DFT results

When the gas-phase reaction Zr(MeCp)Me3 → Zr(MeCp)Me2 + Me is calculated with r²SCAN-D4//PBE0-D3(BJ) (remark: not checked against measurements), the bond dissociation enthalpy at 298 K is 282.5 kJ/mol.
We ran DFT-r2SCAN on an O atom (bonded to 1 In and 3 Zn; 3.18 Å from the defect) at interstitial H (charge +1; as a hydroxyl; nearest metals Ga at 2.5 Å, Zn at 2.5 Å, Zn at 2.7 Å, Ga at 2.8 Å and Ga at 3.0 Å) in InGaZnO4 (amorphous) (remark: not checked against measurements; a learned potential made the glass; includes a lasting rearrangement of the glass; without the cell's charged background, about 0.2 eV higher per unit of positive charge; with the core hole its sign may differ) and found that its initial-state O 1s binding-energy shift (relative to its element's mean in the defect-free film) is 0.09 eV and its initial-state O 1s binding-energy shift (relative to the same atom without the defect) is 0.01 eV.
When gaseous Mo(NH2)2⁻ (quartet, anion of: diamidomolybdenum) is calculated with ωB97X-D3(BJ), the Hirshfeld charge on the Mo atom is -0.27 e, the Hirshfeld charge on each amido ligand is -0.37 e, the Hirshfeld spin population on the Mo atom is 2.92 and the Hirshfeld spin population on each amido ligand is 0.04.
When the etch step H2O2(g) → H2O (near the surface, with no covalent bond to it) + O (on the site's own Si and its neighbour Si), with the surface's Si-Si parted (the first reaction of H2O2 near the Si-O back bond of (*O)(*Si)(*SiH)SiH; O inserted in one of its back bonds) on Si(100)-(2×1), with one H on each dimer atom (1.18 nm² cell) is calculated with r²SCAN+rVV10 (remark: its k-points omit Γ, so the gap may be too wide), the highest occupied level of the slab (before the step, relative to vacuum) is -5.34 eV and the lowest unoccupied level of the slab (before the step, relative to vacuum) is -3.49 eV.
We ran binary-encounter-Bethe (BEB) theory on Hartree-Fock orbitals with an ωB97M-V threshold on gaseous CH3I (name: iodomethane) (remark: not checked against measurements) and found that its total electron-impact ionization cross section at 10 eV is 0.288 Å², its total electron-impact ionization cross section at 12 eV is 1.24 Å², its total electron-impact ionization cross section at 15 eV is 2.64 Å², its total electron-impact ionization cross section at 20 eV is 4.66 Å², its total electron-impact ionization cross section at 30 eV is 7.10 Å² and its total electron-impact ionization cross section at 50 eV is 8.60 Å².
When the gas-phase dissociative electron attachment e⁻ + ZnCl(NMe2) → ZnCl⁻ + NMe2 is calculated with CCSD(T)//ωB97X-D3(BJ) (remark: not checked against measurements), the thermochemical threshold energy at 0 K is 0.93 eV.
We ran DFT-r2SCAN on an O atom (bonded to 2 In and 1 Ga; 3.00 Å from the defect) at interstitial H (charge -1; as H on metal; nearest metals Ga at 1.7 Å, In at 2.0 Å, Ga at 2.7 Å, In at 3.3 Å and In at 3.3 Å) in amorphous In-Ga oxide (In:Ga = 1:1) (remark: such values missed their lab check; a learned potential made the glass; usually not the lowest form at this charge) and found that its quadrupole coupling C_Q of ¹⁷O is 3.27 MHz and its field-gradient asymmetry η is 0.10.
We ran TASK on r²SCAN geometries on the anti-phase boundary on the (110) plane in cubic indium(III) antimonide in F-43m, No. 216 (after sliding sideways from the ideal structure, under 2% compressive biaxial strain in the plane, repeated every 30 Å) (remark: not checked against measurements) and found that its theoretical band gap narrowing is 0.148 eV, its valence band edge relative to the perfect crystal's is 0.095 eV and its conduction band edge relative to the perfect crystal's is -0.053 eV.
When the gas-phase dissociation YCl2(NHMe) → YCl(NHMe) + Cl is calculated with PBE0-D3(BJ)//ωB97X-D3(BJ) (remark: not checked against measurements), the bond dissociation energy at 0 K is 5.32 eV.
We ran B2GP-PLYP-D3(BJ)//ωB97X-D3(BJ) on gas-phase SeCl(NH2) fragmentation yielding SeCl and NH2 (remark: not checked against measurements) and found that its bond dissociation energy at 0 K is 2.55 eV.
When SiMe3(NHSiMe3) adsorbed on bare InP(110) (coverage 0.68 per nm², intact) is calculated with r²SCAN+rVV10, the net Bader charge on the adsorbate is 0.05 e and the vacuum level shift on adsorption is -0.87 eV.
We ran ωB97M-V/SMD//B3LYP-D4 on the intermediate in the aqueous oxidation of the Si-Si bond of Si(SiH3)3-SiH3 (a cluster model of silicon) by H2O2 (3 further explicit waters, etchant at 1 mol/L, multistep oxidation; at this point: with the bond whole) and found that its Si-Si Wiberg bond order (bond to the leaving group) is 0.94, its intrinsic atomic orbital charge on the central Si is -0.20 e and its intrinsic atomic orbital charge on the leaving Si is 0.53 e.